Al2NP [P3m1, no. 156], (11-20) surface, 6.9 Å thick layer by DFT (r2SCAN) -> ⟨dNN⟩ 1.955 angstrom, film thickness measured between the outermost atomic centers 6.308 angstrom, closest atom–atom distance 1.799 angstrom
niobium tungsten oxide (NbWO4) [P2_1/c, no. 14] by DFT (PBE) -> DOS within ~0.4 eV of EF 0.942 states/eV per atom
beta-Co, (110) surface, 4.9 Å thick layer by DFT (PBEsol) -> DOS within ~0.2 eV of EF 1.178 states/eV per atom, near-EF spin polarization -69.98 %, largest atomic spin magnetic moment 1.813 Bohr magnetons
PbAs2O6 [P-31m, no. 162] by DFT (PBEsol) -> V/N 12.8 A^3/atom
Pt [Fm-3m], Ni substituting for Pt, 12.5% Ni by LAK -> DOS within ~0.4 eV of EF 1.069 states/eV per atom, near-EF spin polarization -42.65 %, largest atomic spin magnetic moment 1.186 Bohr magnetons
nickel silicide (NiSi) [Pmmn, no. 59], (100) surface, 17.7 Å thick layer by optB86b-vdW -> DOS within ~0.2 eV of EF 0.309 states/eV per atom
KHS [P21/m], (010) surface, 9.7 Å film by DFT (PBE) (remark: doubtful: it includes the strain energy of another functional's geometry) -> surface formation energy 0.20 J/m²
TiO2 [Pnma], (010) surface, 5.6 Å film by hybrid DFT (HSE06) -> theoretical minimum direct band gap 5.113 eV [experimental value: bulk TiO2 (anatase, I41/amd): smallest direct gap 3.5 eV]
hafnium zirconium tin selenide (Hf2ZrSnSe8), nanosheet by revPBE (remark: doubtful: it includes the strain energy of another functional's geometry) -> mixing enthalpy ΔH_mix with respect to Hf3ZrSe8 and ZrSn3Se8 in the same 2D structure 20.57 meV atom⁻¹
Ni3Cl5Br [Cm, no. 8] by vdW-DF2 -> magnetic moment per atom 0.67 μB per atom
W3Si4Ge2 [Fmm2, no. 42] by DFT (PBE) -> ρ_calc 10.46 g cm⁻³, ⟨dNN⟩ 2.624 angstrom, a 4.625 angstrom, b 13.88 angstrom, length of lattice vector c 8.009 angstrom, mean bond length at the Si site for 10-fold coordination 2.668 angstrom
ordered Mg0.75Zn0.25O [R-3m, no. 166], (11-20) surface, 6.0 Å thick layer by DFT (PBEsol) -> conduction band minimum below the vacuum level 3.37 eV
Sn5SiGe6 [P3m1, no. 156], Sb replacing Sn (SbSn) (site 4 of 5), dopant: Sb, 6.67% by DFT (PBEsol) (remark: doubtful) -> length of lattice vector c 20.81 angstrom
La2S2Te [Fmmm, no. 69] by DFT (PBEsol) -> V/N 29.0 A^3/atom
Sb2Se3 [Pnma, no. 62], nanosheet, 2L by PBE+D2 -> conduction band minimum below the vacuum level 4.21 eV [experimental value: Sb2Se3 (Pnma): electron affinity 4.15 eV]
hcp Ag [P6_3/mmc, no. 194], (11-20) surface, 7.2 Å thick layer by PET-OMat-S (machine-learned potential) -> surface formation energy 0.84 J/m² [experimental value: Ag (Fm-3m): mean surface energy 1.13 J/m² (solid-vapor)]
WMoS2Te2 [Cm], sheet, 1 layer by HSE06@PBE -> conduction band minimum below the vacuum level 3.44 eV
GeC3O8 [C2, no. 5], Sb replacing C (SbC) (site 2 of 2), 1 in every 6 substituted by DFT (PBEsol) -> theoretical widest gap in the density of states around EF 2.427 eV, theoretical electronic gap between occupied and empty levels 0.265 eV
calcium nitride (CaN2) [I4/mmm, no. 139], (100) surface, 3.6 Å thick layer by PBE+D3 -> surface formation energy 0.77 J/m²
cesium gold copper oxide (Cs2AuCuO2) [C2/m, no. 12], (010) surface, 11.6 Å thick layer by r²SCANh -> ionization energy 2.71 eV
ZnSiO3 [R32, no. 155], Cd replacing Zn (CdZn), 1 in every 8 substituted by HSE06@PBE -> theoretical widest gap in the density of states around EF 4.867 eV, theoretical electronic gap between occupied and empty levels 4.867 eV
Se [Pm-3m, no. 221], substitutional S dopant (SSe), 1 in every 64 substituted by DFT (PBEsol) -> DOS within ~0.4 eV of EF 0.495 states/eV per atom
BiSb3TeSe5, nanosheet by DFT (PBEsol) -> ionization energy 5.45 eV
ordered In0.5Ga0.5Se [C2/m, no. 12], nanosheet, 4L by HSE06@PBE -> theoretical Eg 1.50 eV